Relaxed structures from a DFT study of these cases, among others:
- the reaction 1/2 Cl2(g) → Cl(surface) on initially bare NiAl(110), after adsorbing 1.1 Cl per nm²
- the reaction Cl(g) → Cl(surface) on initially bare NiAl(110), after adsorbing 1.1 Cl per nm²
- the reaction HCl(g) → Cl(surface) + 1/2 H2(g) on initially bare NiAl(110), after adsorbing 1.1 Cl per nm²
- the removal of one surface atom as Ni(g) on initially bare NiAl(110), after adsorbing 1.1 Cl per nm²
- the removal of one surface atom as Ni(g) on bare NiAl(110)
- the reaction 1/2 Cl2(g) → Cl(surface) on initially bare NiAl(110), after adsorbing 4.3 Cl per nm²
- the reaction Cl(g) → Cl(surface) on initially bare NiAl(110), after adsorbing 4.3 Cl per nm²
- the reaction HCl(g) → Cl(surface) + 1/2 H2(g) on initially bare NiAl(110), after adsorbing 4.3 Cl per nm²

They can include metastable forms and reference structures, such as a clean host or a free molecule. Learned potentials proposed many of the starting structures, and made any amorphous part.

The surface at one coverage (Al32ClNi32), relaxed in r2SCAN+rVV10 with the first 32 atoms held:
65
Lattice="11.4299 0 0 -5.7149 8.0822 0 0 0 26" pbc="T T F"
Al 1.429 0 2
Al 4.286 0 2
Al 7.144 0 2
Al 10.001 0 2
Ni 0 2.021 2
Ni 2.857 2.021 2
Ni 5.715 2.021 2
Ni 8.572 2.021 2
Al -1.429 4.041 2
Al 1.429 4.041 2
Al 4.286 4.041 2
Al 7.144 4.041 2
Ni -2.857 6.062 2
Ni 0 6.062 2
Ni 2.857 6.062 2
Ni 5.715 6.062 2
Ni 0 0 4.021
Ni 2.857 0 4.021
Ni 5.715 0 4.021
Ni 8.572 0 4.021
Al -1.429 2.021 4.021
Al 1.429 2.021 4.021
Al 4.286 2.021 4.021
Al 7.144 2.021 4.021
Ni -2.857 4.041 4.021
Ni 0 4.041 4.021
Ni 2.858 4.041 4.021
Ni 5.715 4.041 4.021
Al -4.286 6.062 4.021
Al -1.429 6.062 4.021
Al 1.429 6.062 4.021
Al 4.286 6.062 4.021
Ni -0.001 1.999 6.023
Ni 2.858 1.999 6.023
Ni 5.711 2.016 6.012
Ni 8.576 2.016 6.012
Al -1.421 4.033 6.019
Al 1.429 4.039 6.026
Al 4.279 4.033 6.019
Al 7.144 4.019 6.027
Ni 0.007 6.055 6
Ni 2.851 6.055 6
Al -4.286 8.069 6.037
Al 1.429 8.08 6.034
Ni -2.869 6.059 6.051
Ni 5.727 6.059 6.051
Al -1.432 8.073 6.055
Al 4.289 8.073 6.055
Ni -2.833 4.016 7.925
Ni -0.008 4.038 7.934
Ni 2.865 4.038 7.934
Ni 5.69 4.016 7.925
Ni 0.021 8.072 7.946
Ni 2.836 8.072 7.946
Ni -0.008 0.022 7.98
Ni 2.866 0.023 7.981
Al 4.299 2.012 8.134
Al 7.144 2.017 8.139
Al 9.988 2.012 8.134
Al 1.429 2.096 8.06
Al 7.144 5.929 8.127
Al -1.392 6.043 8.098
Al 1.429 6.049 8.136
Al 4.249 6.043 8.098
Cl -4.286 7.472 9.853

The surface at one coverage (Al32Cl4Ni32), relaxed in r2SCAN+rVV10 with the first 32 atoms held:
68
Lattice="11.4299 0 0 -5.7149 8.0822 0 0 0 26" pbc="T T F"
Al 1.429 0 2
Al 4.286 0 2
Al 7.144 0 2
Al 10.001 0 2
Ni 0 2.021 2
Ni 2.857 2.021 2
Ni 5.715 2.021 2
Ni 8.572 2.021 2
Al -1.429 4.041 2
Al 1.429 4.041 2
Al 4.286 4.041 2
Al 7.144 4.041 2
Ni -2.857 6.062 2
Ni 0 6.062 2
Ni 2.857 6.062 2
Ni 5.715 6.062 2
Ni 0 0 4.021
Ni 2.857 0 4.021
Ni 5.715 0 4.021
Ni 8.572 0 4.021
Al -1.429 2.021 4.021
Al 1.429 2.021 4.021
Al 4.286 2.021 4.021
Al 7.144 2.021 4.021
Ni -2.857 4.041 4.021
Ni 0 4.041 4.021
Ni 2.858 4.041 4.021
Ni 5.715 4.041 4.021
Al -4.286 6.062 4.021
Al -1.429 6.062 4.021
Al 1.429 6.062 4.021
Al 4.286 6.062 4.021
Al 1.442 0.019 6.006
Al 4.295 0.025 5.966
Al 7.136 0.039 6.024
Al 10.001 0.039 6.044
Ni 2.864 2.065 6.045
Ni 5.689 2.06 6.032
Al -1.425 4.052 6.006
Al 1.425 4.077 6.001
Al 7.119 4.07 6.033
Ni -2.831 6.085 5.96
Ni -0.002 6.072 6.035
Ni 0.03 2.042 6.083
Ni 8.551 2.039 6.062
Al 4.286 4.086 6.07
Ni 2.841 6.095 6.124
Ni 5.706 6.103 6.092
Ni 5.648 0.026 7.897
Ni -0.039 4.046 7.92
Ni 2.774 3.987 7.942
Ni -2.842 4.082 7.881
Ni -5.662 8.073 7.929
Ni -2.763 8.08 7.862
Ni 5.742 4.045 8.029
Al -4.197 6.079 8.033
Ni 2.823 8.079 7.966
Al 1.464 1.979 8.112
Al 4.289 2.022 8.121
Al -1.452 2.085 8.098
Al 7.107 2.065 8.123
Al -1.455 6.075 8.12
Al 4.294 6.124 8.133
Al 1.37 6.17 8.117
Cl 1.535 4.651 9.846
Cl 8.58 1.243 9.946
Cl 0.589 0.999 9.999
Cl 5.123 5.176 10.04

The surface at one coverage (Al32Cl4Ni32), relaxed in r2SCAN+rVV10 with the first 32 atoms held:
68
Lattice="11.4299 0 0 -5.7149 8.0822 0 0 0 26" pbc="T T F"
Al 1.429 0 2
Al 4.286 0 2
Al 7.144 0 2
Al 10.001 0 2
Ni 0 2.021 2
Ni 2.857 2.021 2
Ni 5.715 2.021 2
Ni 8.572 2.021 2
Al -1.429 4.041 2
Al 1.429 4.041 2
Al 4.286 4.041 2
Al 7.144 4.041 2
Ni -2.857 6.062 2
Ni 0 6.062 2
Ni 2.857 6.062 2
Ni 5.715 6.062 2
Ni 0 0 4.021
Ni 2.857 0 4.021
Ni 5.715 0 4.021
Ni 8.572 0 4.021
Al -1.429 2.021 4.021
Al 1.429 2.021 4.021
Al 4.286 2.021 4.021
Al 7.144 2.021 4.021
Ni -2.857 4.041 4.021
Ni 0 4.041 4.021
Ni 2.858 4.041 4.021
Ni 5.715 4.041 4.021
Al -4.286 6.062 4.021
Al -1.429 6.062 4.021
Al 1.429 6.062 4.021
Al 4.286 6.062 4.021
Al 1.441 0.019 6.005
Al 4.295 0.027 5.965
Al 7.136 0.04 6.024
Al 10 0.038 6.043
Ni 2.865 2.065 6.045
Ni 5.692 2.06 6.034
Al -1.425 4.053 6.004
Al 1.425 4.077 6
Al 7.12 4.071 6.034
Ni -2.829 6.085 5.962
Ni -0.001 6.073 6.036
Ni 0.027 2.041 6.084
Ni 8.552 2.041 6.066
Al 4.286 4.086 6.07
Ni 2.84 6.095 6.123
Ni 5.705 6.102 6.093
Ni 5.646 0.026 7.895
Ni -0.04 4.049 7.915
Ni 2.773 3.986 7.944
Ni -2.838 4.08 7.882
Ni -5.661 8.071 7.928
Ni -2.765 8.081 7.861
Ni 8.541 0 7.966
Ni 5.743 4.046 8.025
Al -4.198 6.078 8.035
Al 1.464 1.981 8.108
Al 4.291 2.023 8.121
Al -1.45 2.083 8.104
Al 7.106 2.065 8.126
Al -1.455 6.076 8.122
Al 4.294 6.123 8.134
Al 1.37 6.171 8.118
Cl 1.551 4.658 9.848
Cl 8.547 1.25 9.947
Cl 0.542 1.035 9.993
Cl 5.135 5.181 10.039

The surface at one coverage (Al32Cl8Ni32), relaxed in r2SCAN+rVV10 with the first 32 atoms held:
72
Lattice="11.4299 0 0 -5.7149 8.0822 0 0 0 26" pbc="T T F"
Al 1.429 0 2
Al 4.286 0 2
Al 7.144 0 2
Al 10.001 0 2
Ni 0 2.021 2
Ni 2.857 2.021 2
Ni 5.715 2.021 2
Ni 8.572 2.021 2
Al -1.429 4.041 2
Al 1.429 4.041 2
Al 4.286 4.041 2
Al 7.144 4.041 2
Ni -2.857 6.062 2
Ni 0 6.062 2
Ni 2.857 6.062 2
Ni 5.715 6.062 2
Ni 0 0 4.021
Ni 2.857 0 4.021
Ni 5.715 0 4.021
Ni 8.572 0 4.021
Al -1.429 2.021 4.021
Al 1.429 2.021 4.021
Al 4.286 2.021 4.021
Al 7.144 2.021 4.021
Ni -2.857 4.041 4.021
Ni 0 4.041 4.021
Ni 2.858 4.041 4.021
Ni 5.715 4.041 4.021
Al -4.286 6.062 4.021
Al -1.429 6.062 4.021
Al 1.429 6.062 4.021
Al 4.286 6.062 4.021
Al 1.429 0 5.986
Al 4.286 0 5.986
Al 7.144 0 5.986
Al 10.001 0 5.986
Al -1.429 4.041 5.985
Al 1.429 4.041 5.986
Al 4.286 4.041 5.986
Al 7.144 4.041 5.986
Ni 0 2.006 6.104
Ni 2.858 2.035 6.105
Ni 5.715 2.006 6.105
Ni 8.572 2.035 6.104
Ni 0 6.047 6.105
Ni 5.715 6.047 6.104
Ni -2.857 6.076 6.105
Ni 2.857 6.076 6.105
Ni 0 0.043 7.862
Ni 5.715 0.043 7.862
Ni 2.857 3.998 7.862
Ni 8.572 3.999 7.862
Ni -0.001 4.084 7.861
Ni 5.715 4.084 7.862
Ni -2.858 8.039 7.862
Ni 2.857 8.04 7.861
Al -1.429 2.021 8.162
Al 1.429 2.021 8.162
Al 4.286 2.021 8.164
Al 7.144 2.021 8.163
Al -4.286 6.062 8.163
Al -1.428 6.062 8.163
Al 1.429 6.061 8.162
Al 4.286 6.062 8.162
Cl 2.852 1.038 9.937
Cl 8.565 1.039 9.936
Cl -0.006 3.002 9.936
Cl 5.708 3.004 9.937
Cl -2.865 5.079 9.937
Cl 2.849 5.08 9.936
Cl -0.008 7.044 9.936
Cl 5.708 7.044 9.937

The surface at one coverage (Al32Cl12Ni32, net moment 0.3 μB), relaxed in r2SCAN+rVV10 with the first 32 atoms held:
76
Lattice="11.4299 0 0 -5.7149 8.0822 0 0 0 26" pbc="T T F"
Al 1.429 0 2
Al 4.286 0 2
Al 7.144 0 2
Al 10.001 0 2
Ni 0 2.021 2
Ni 2.857 2.021 2
Ni 5.715 2.021 2
Ni 8.572 2.021 2
Al -1.429 4.041 2
Al 1.429 4.041 2
Al 4.286 4.041 2
Al 7.144 4.041 2
Ni -2.857 6.062 2
Ni 0 6.062 2
Ni 2.857 6.062 2
Ni 5.715 6.062 2
Ni 0 0 4.021
Ni 2.857 0 4.021
Ni 5.715 0 4.021
Ni 8.572 0 4.021
Al -1.429 2.021 4.021
Al 1.429 2.021 4.021
Al 4.286 2.021 4.021
Al 7.144 2.021 4.021
Ni -2.857 4.041 4.021
Ni 0 4.041 4.021
Ni 2.858 4.041 4.021
Ni 5.715 4.041 4.021
Al -4.286 6.062 4.021
Al -1.429 6.062 4.021
Al 1.429 6.062 4.021
Al 4.286 6.062 4.021
Ni 8.561 2.037 5.948
Al 1.472 0.004 5.995
Al 4.256 0.019 6.042
Ni 0.019 2.017 6
Al -1.428 4.004 5.971
Al 1.429 4.029 6.012
Al 7.131 4.057 5.995
Ni 2.858 6.046 5.963
Ni 0 6.075 6.049
Ni 5.671 6.091 6.006
Al 1.463 8.078 6.022
Al 9.949 0.013 6.122
Ni 5.728 2.006 6.142
Al 4.3 4.058 6.066
Ni -2.853 6.041 6.086
Ni 2.866 2.04 6.161
Ni 0.152 0.037 7.841
Ni 9.94 1.868 7.934
Ni 2.814 3.948 7.928
Ni 5.802 3.862 7.929
Ni -2.809 4.017 7.861
Ni -0.077 3.997 7.85
Ni -0.026 8.021 7.896
Al 1.458 6.041 7.975
Al 7.024 6.042 8.027
Al 7.351 1.98 8.052
Al -1.425 6.13 8.067
Ni -2.896 8.069 8.072
Al 1.318 2.056 8.236
Al 4.274 1.986 8.278
Cl 10.133 0.179 9.555
Cl 6.974 0.51 9.684
Cl -1.443 4.574 9.71
Cl 2.571 5.329 9.737
Cl 6.161 5.018 9.825
Cl -3.12 7.57 10.361
Cl 4.436 2.278 10.665
Cl 0.975 2.38 10.707
Al -0.66 1.119 11.509
Al 3.939 0.455 11.864
Cl 9.16 2.311 12.113
Cl -0.229 7.166 12.199
Cl 5.602 7.6 12.716
Cl 2.952 1.173 13.548

The surface at one coverage (Al32Cl12Ni32, net moment 0.4 μB), relaxed in r2SCAN+rVV10 with the first 32 atoms held:
76
Lattice="11.4299 0 0 -5.7149 8.0822 0 0 0 26" pbc="T T F"
Al 1.429 0 2
Al 4.286 0 2
Al 7.144 0 2
Al 10.001 0 2
Ni 0 2.021 2
Ni 2.857 2.021 2
Ni 5.715 2.021 2
Ni 8.572 2.021 2
Al -1.429 4.041 2
Al 1.429 4.041 2
Al 4.286 4.041 2
Al 7.144 4.041 2
Ni -2.857 6.062 2
Ni 0 6.062 2
Ni 2.857 6.062 2
Ni 5.715 6.062 2
Ni 0 0 4.021
Ni 2.857 0 4.021
Ni 5.715 0 4.021
Ni 8.572 0 4.021
Al -1.429 2.021 4.021
Al 1.429 2.021 4.021
Al 4.286 2.021 4.021
Al 7.144 2.021 4.021
Ni -2.857 4.041 4.021
Ni 0 4.041 4.021
Ni 2.858 4.041 4.021
Ni 5.715 4.041 4.021
Al -4.286 6.062 4.021
Al -1.429 6.062 4.021
Al 1.429 6.062 4.021
Al 4.286 6.062 4.021
Al 1.473 0.003 5.996
Al 4.256 0.019 6.044
Ni 0.019 2.015 6.005
Ni 8.561 2.035 5.952
Al -1.427 4.005 5.971
Al 1.429 4.028 6.013
Al 7.131 4.056 5.996
Ni 2.858 6.046 5.964
Ni 0.001 6.075 6.049
Ni 5.671 6.089 6.006
Al 1.463 8.077 6.023
Al 9.95 0.01 6.121
Ni 5.728 2.005 6.143
Al 4.3 4.058 6.067
Ni -2.853 6.04 6.087
Ni 2.865 2.039 6.16
Ni 0.153 0.035 7.839
Ni 9.94 1.868 7.939
Ni 2.814 3.947 7.93
Ni 5.8 3.862 7.929
Ni -2.809 4.014 7.864
Ni -0.076 3.995 7.853
Ni -0.025 8.018 7.898
Al 1.458 6.039 7.978
Al 7.024 6.041 8.028
Al 7.345 1.98 8.055
Al -1.424 6.127 8.068
Ni -2.895 8.065 8.076
Al 1.322 2.053 8.237
Al 4.275 1.985 8.277
Cl 10.132 0.173 9.552
Cl 6.975 0.509 9.688
Cl -1.442 4.57 9.711
Cl 2.568 5.323 9.742
Cl 6.157 5.017 9.825
Cl -3.117 7.566 10.365
Cl 4.437 2.276 10.668
Cl 0.971 2.375 10.712
Al -0.663 1.113 11.51
Al 3.936 0.455 11.87
Cl 9.153 2.303 12.106
Cl -0.23 7.168 12.205
Cl 5.599 7.588 12.711
Cl 2.944 1.175 13.551

The surface at one coverage (Al32Cl12Ni32), relaxed in r2SCAN+rVV10 with the first 32 atoms held:
76
Lattice="11.4299 0 0 -5.7149 8.0822 0 0 0 26" pbc="T T F"
Al 1.429 0 2
Al 4.286 0 2
Al 7.144 0 2
Al 10.001 0 2
Ni 0 2.021 2
Ni 2.857 2.021 2
Ni 5.715 2.021 2
Ni 8.572 2.021 2
Al -1.429 4.041 2
Al 1.429 4.041 2
Al 4.286 4.041 2
Al 7.144 4.041 2
Ni -2.857 6.062 2
Ni 0 6.062 2
Ni 2.857 6.062 2
Ni 5.715 6.062 2
Ni 0 0 4.021
Ni 2.857 0 4.021
Ni 5.715 0 4.021
Ni 8.572 0 4.021
Al -1.429 2.021 4.021
Al 1.429 2.021 4.021
Al 4.286 2.021 4.021
Al 7.144 2.021 4.021
Ni -2.857 4.041 4.021
Ni 0 4.041 4.021
Ni 2.858 4.041 4.021
Ni 5.715 4.041 4.021
Al -4.286 6.062 4.021
Al -1.429 6.062 4.021
Al 1.429 6.062 4.021
Al 4.286 6.062 4.021
Ni 5.737 6.036 5.919
Al 4.292 -0.001 5.987
Al 7.106 0.019 5.984
Ni 0 2.011 5.986
Ni 2.85 1.992 6.012
Ni 8.588 1.986 6.043
Al -1.41 4.039 5.999
Al 7.177 4.075 5.977
Ni -2.815 6.078 6
Ni 2.788 6.086 5.989
Ni 5.705 2.08 6.054
Al 1.455 3.981 6.125
Al 4.207 4.097 6.136
Ni 0.016 6.027 6.089
Al 4.324 8.017 6.077
Al -4.319 8.066 6.15
Ni 5.842 3.951 7.856
Ni 8.565 4.009 7.856
Ni -0.079 4.113 7.947
Ni 4.247 5.995 7.867
Ni -4.252 6.069 7.904
Ni -0.015 8.039 7.935
Ni 2.751 8.046 7.856
Ni -2.737 8.075 7.917
Al -1.391 2.061 7.986
Al 4.29 1.989 8.055
Al 1.499 6.047 8.136
Al 7.132 1.974 8.177
Al -1.496 6.07 8.165
Cl 5.697 5.477 9.45
Cl 9.96 0.509 9.56
Cl 1.86 0.164 9.929
Cl 3.726 3.007 10.141
Cl 0.301 3.36 10.096
Al 0.535 8.074 10.144
Cl -2.282 5.276 10.531
Cl 1.774 6.287 10.645
Cl 7.173 1.953 10.682
Al 1.88 2.093 10.892
Cl 4.845 0.027 11.953
Al -1.802 6.105 12.513
Cl 1.814 2.066 12.958
Cl -0.327 4.979 13.457
Cl -3.583 6.533 13.502

The surface at one coverage (Al32Cl16Ni32, net moment 0.4 μB), relaxed in r2SCAN+rVV10 with the first 32 atoms held:
80
Lattice="11.4299 0 0 -5.7149 8.0822 0 0 0 26" pbc="T T F"
Al 1.429 0 2
Al 4.286 0 2
Al 7.144 0 2
Al 10.001 0 2
Ni 0 2.021 2
Ni 2.857 2.021 2
Ni 5.715 2.021 2
Ni 8.572 2.021 2
Al -1.429 4.041 2
Al 1.429 4.041 2
Al 4.286 4.041 2
Al 7.144 4.041 2
Ni -2.857 6.062 2
Ni 0 6.062 2
Ni 2.857 6.062 2
Ni 5.715 6.062 2
Ni 0 0 4.021
Ni 2.857 0 4.021
Ni 5.715 0 4.021
Ni 8.572 0 4.021
Al -1.429 2.021 4.021
Al 1.429 2.021 4.021
Al 4.286 2.021 4.021
Al 7.144 2.021 4.021
Ni -2.857 4.041 4.021
Ni 0 4.041 4.021
Ni 2.858 4.041 4.021
Ni 5.715 4.041 4.021
Al -4.286 6.062 4.021
Al -1.429 6.062 4.021
Al 1.429 6.062 4.021
Al 4.286 6.062 4.021
Al 7.1 0.04 5.977
Ni -0.013 2.014 5.985
Ni 2.843 1.994 6.017
Al -1.436 4.042 5.964
Al 7.173 4.046 6.004
Ni 5.788 6.028 5.958
Ni 2.783 6.105 5.973
Al -1.417 8.08 5.978
Ni 8.651 2.008 6.114
Ni 5.679 2.065 6.094
Al 1.472 3.993 6.053
Al 4.206 4.114 6.12
Ni -0.007 6.029 6.095
Ni -2.835 6.076 6.055
Al 4.346 8.009 6.069
Al -4.332 8.07 6.114
Ni 2.939 0.012 7.845
Ni -0.033 4.205 7.807
Ni 2.76 8.032 7.813
Ni 5.7 0.063 7.905
Ni 5.766 3.906 7.858
Ni 8.585 3.898 7.873
Ni 4.256 6.036 7.866
Al -1.248 2.022 8.132
Al 4.191 2.059 8.107
Ni -4.26 6.031 8.079
Al 1.532 6.036 8.11
Al 7.161 1.969 8.204
Al -1.494 6.072 8.225
Cl 5.52 5.292 9.519
Cl 9.819 0.317 9.559
Cl 0.102 3.059 9.648
Cl 1.652 0.049 9.698
Cl -2.704 4.957 9.835
Cl -0.464 7.319 9.913
Cl 2.281 5.513 10.316
Cl 3.77 2.485 10.362
Cl 7.052 2.024 10.65
Al 2.514 1.008 11.533
Al 2.455 5.932 12.543
Cl 1.11 2.125 12.593
Al 7.841 1.834 12.728
Cl -2.252 7.623 12.651
Cl 3.354 7.998 12.756
Cl -2.19 3.344 13.024
Cl 4.047 4.715 13.124
Cl 0.568 5.852 13.374
Cl 6.185 1.612 13.956

The surface at one coverage (Al32Cl16Ni32, net moment 2 μB), relaxed in r2SCAN+rVV10 with the first 32 atoms held:
80
Lattice="11.4299 0 0 -5.7149 8.0822 0 0 0 26" pbc="T T F"
Al 1.429 0 2
Al 4.286 0 2
Al 7.144 0 2
Al 10.001 0 2
Ni 0 2.021 2
Ni 2.857 2.021 2
Ni 5.715 2.021 2
Ni 8.572 2.021 2
Al -1.429 4.041 2
Al 1.429 4.041 2
Al 4.286 4.041 2
Al 7.144 4.041 2
Ni -2.857 6.062 2
Ni 0 6.062 2
Ni 2.857 6.062 2
Ni 5.715 6.062 2
Ni 0 0 4.021
Ni 2.857 0 4.021
Ni 5.715 0 4.021
Ni 8.572 0 4.021
Al -1.429 2.021 4.021
Al 1.429 2.021 4.021
Al 4.286 2.021 4.021
Al 7.144 2.021 4.021
Ni -2.857 4.041 4.021
Ni 0 4.041 4.021
Ni 2.858 4.041 4.021
Ni 5.715 4.041 4.021
Al -4.286 6.062 4.021
Al -1.429 6.062 4.021
Al 1.429 6.062 4.021
Al 4.286 6.062 4.021
Al -1.45 4.049 5.949
Al 4.337 0.003 6.008
Al 7.099 0.03 5.984
Ni -0.021 2.017 5.984
Ni 2.862 1.989 6.017
Al 1.473 3.979 6.04
Al 7.163 4.066 6.009
Ni 5.707 6.034 6.001
Ni -2.873 6.095 5.994
Ni 2.853 6.103 5.967
Ni 8.631 2.023 6.116
Ni 5.697 2.078 6.089
Al 4.203 4.077 6.145
Ni 0.028 6.013 6.069
Al 4.332 8.041 6.062
Al -4.346 8.078 6.121
Ni 2.964 0.021 7.841
Ni -0.072 4.151 7.782
Ni 2.739 8.055 7.814
Ni 5.787 3.883 7.881
Ni 8.597 3.922 7.87
Al 1.505 5.997 8.029
Al -1.489 6.1 8.032
Ni 0.053 8.019 8.02
Al -1.262 1.976 8.132
Ni 4.173 5.895 8.059
Ni -4.241 6.043 8.053
Al 4.262 1.983 8.158
Al 7.163 1.974 8.207
Cl 9.901 0.182 9.482
Cl 1.654 0.13 9.648
Cl 5.734 5.244 9.57
Cl 0.014 3.032 9.666
Cl 2.601 5.162 9.704
Cl -2.495 5.166 9.791
Cl 0.146 7.445 10.363
Cl 4.019 2.279 10.496
Cl 7.584 2.241 10.626
Al 2.521 0.93 11.538
Al 1.159 7.217 12.38
Cl 3.235 7.402 12.457
Cl 1.24 2.167 12.603
Cl -2.502 7.353 12.591
Al 7.187 2.819 12.752
Cl 5.796 4.365 12.905
Cl 0.337 5.507 13.216
Cl 6.085 0.974 13.459
Cl 9.049 3.004 13.644
